r²SCAN gives the 197Au Mössbauer spectrum of BaAu2GaSn (I-4m2) an electric quadrupole splitting at the gold nucleus of 0.91 mm/s, an EFG tensor eigenvalue V_zz for Au of 8.56 ×10²¹ V/m² and an EFG asymmetry (Au) of 0.17.
HSE06 + spin-orbit coupling predicts that InPSb (Sb content 62.5%)/InGaSb (In content 56.25%), pseudomorphic on InAs₀.₃₇₅Sb₀.₆₂₅(001) has an electron barrier from InP₀.₃₇₅Sb₀.₆₂₅ into In₀.₅₆₂₅Ga₀.₄₃₇₅Sb of 0.129 eV and a calculated band gap E_g of InP₀.₃₇₅Sb₀.₆₂₅ of 0.193 eV.
r²SCAN+rVV10 predicts that Be(0001) on MgO(001) (rock salt structure) has a film–substrate separation of 2.99 Å.
r²SCAN+rVV10 gives C₁₂H₆KN₄O₂S (P2₁/m) a volume per atom of 11 Å³ per atom.